Simulation summary

Q: What does perturbation theory (r2SCAN) give for CdGaSbTe (R3m)?
A: The ε∞ used in AMSET is 12.2.

Task: estimate the perturbation theory (r2SCAN) result for CdIn2Se4 (I-42m).
Answer: ε∞ used in AMSET 6.8

Task: estimate the perturbation theory (r2SCAN) result for Y3InSe6 (R3).
Answer: ε∞ used in AMSET 7.2

Task: estimate the perturbation theory (r2SCAN) result for NaZn2GaTe4 (I-42m).
Answer: ε∞ used in AMSET 7.2

Q: What does perturbation theory (r2SCAN) give for La3BiS6 (R-3)?
A: The ε∞ used in AMSET is 6.2.

Task: estimate the perturbation theory (r2SCAN) result for RbMg4P3 (R-3m).
Answer: ε∞ used in AMSET 5.9

Q: What does perturbation theory (r2SCAN) give for Li5BiS4 (P2/m) (temperature: 900, bands: hse06, carriers: electrons, doping: 19)?
A: The ε∞ used in AMSET is 5.7.

Q: What does perturbation theory (r2SCAN) give for zircon-type LuVO4 (I41/amd)?
A: The ε∞ used in AMSET is 4.1.

Q: What does perturbation theory (r2SCAN) give for BiIn2GaS6 (P21/m)?
A: The ε∞ used in AMSET is 7.2.

Q: What does perturbation theory (r2SCAN) give for monoclinic Cu2GeS3 (Cc)?
A: The ε∞ used in AMSET is 11.5.

Q: What does perturbation theory (r2SCAN) give for Cd2ZnS3 (Imm2)?
A: The ε∞ used in AMSET is 5.5.

Q: What does perturbation theory (r2SCAN) give for CdZn3S4 (Pmn21)?
A: The ε∞ used in AMSET is 5.4.

Q: What does perturbation theory (r2SCAN) give for CdP2 (I4122)?
A: The ε∞ used in AMSET is 10.0.

Q: What does perturbation theory (r2SCAN) give for SiSe (Cmc21) (temperature: 600, bands: hse06, carriers: holes, doping: 19)?
A: The ε∞ used in AMSET is 7.3.

Task: estimate the perturbation theory (r2SCAN) result for Mg4TeSe3 (Pmn21) (temperature: 900, bands: hse06, carriers: electrons, doping: 19).
Answer: ε∞ used in AMSET 4.5

Q: What does perturbation theory (r2SCAN) give for Cu2ZnSiTe4 (I-4)?
A: The ε∞ used in AMSET is 11.0.

Q: What does perturbation theory (r2SCAN) give for half-Heusler TiPdSn (F-43m)?
A: The ε∞ used in AMSET is 21.7.

Task: estimate the perturbation theory (r2SCAN) result for La4Bi2O9 (P1).
Answer: ε∞ used in AMSET 4.1

Task: estimate the perturbation theory (r2SCAN) result for ordered InSe0.75S0.25 (Cm) (temperature: 600, bands: hse06, carriers: holes, doping: 19).
Answer: ε∞ used in AMSET 7.0

Task: estimate the perturbation theory (r2SCAN+U) result for PbCu2O2 (C2/c) (temperature: 600, bands: hse06, carriers: holes, doping: 19).
Answer: ε∞ used in AMSET 7.0

Q: What does perturbation theory (r2SCAN) give for ordered Bi2Te1.5S1.5 (R3m)?
A: The ε∞ used in AMSET is 16.7.

Task: estimate the perturbation theory (r2SCAN) result for AgHg2AlTe4 (I-42m) (temperature: 300, bands: hse06, carriers: electrons, doping: 19).
Answer: ε∞ used in AMSET 10.6

Q: What does perturbation theory (r2SCAN) give for Zn3BeTe4 (I-42m) (temperature: 900, bands: hse06, carriers: electrons, doping: 19)?
A: The ε∞ used in AMSET is 7.6.

Task: estimate the perturbation theory (r2SCAN) result for CaSn2O3 (Pnma).
Answer: ε∞ used in AMSET 6.1

Q: What does perturbation theory (r2SCAN) give for ordered Mg0.2Zn0.8Te (I-4) (temperature: 900, bands: hse06, carriers: electrons, doping: 19)?
A: The ε∞ used in AMSET is 7.1.

Task: estimate the perturbation theory (r2SCAN) result for CaCu2O4 (I41/a).
Answer: ε∞ used in AMSET 8.1

Task: estimate the perturbation theory (r2SCAN) result for K5AuI4 (I4/mmm).
Answer: ε∞ used in AMSET 3.0

Q: What does perturbation theory (r2SCAN) give for LiGeSbTe3 (P3m1)?
A: The ε∞ used in AMSET is 24.3.

Q: What does perturbation theory (r2SCAN) give for KLiZnO2 (C2/m)?
A: The ε∞ used in AMSET is 3.2.

Q: What does perturbation theory (r2SCAN) give for Sr3P14 (P21/c)?
A: The ε∞ used in AMSET is 7.1.

Q: What does perturbation theory (r2SCAN) give for Ga2TeS2 (I41md)?
A: The ε∞ used in AMSET is 6.0.

Task: estimate the perturbation theory (r2SCAN) result for Mo2SbAs3O12 (Pm) (temperature: 900, bands: hse06, carriers: electrons, doping: 19).
Answer: ε∞ used in AMSET 4.7